Within LAK on r²SCAN geometries, an O atom (bonded to 1 Ga and 2 Zn; 3.35 Å from the defect) at interstitial H (charge -1; as a hydroxyl; nearest metals Ga at 2.5 Å, Zn at 2.5 Å, In at 2.6 Å, In at 2.6 Å and Zn at 3.3 Å) in amorphous InGaZnO4 (cooled at 3 K/ps) (remark: such values missed their lab check; a learned potential made the glass; it may ionize in a larger cell; metals trap two of the electrons, and in HSE06 such forms are almost never as stable as charge +1) is found to have a ¹⁷O quadrupole coupling C_Q (eQV_zz/h) of 2.82 MHz.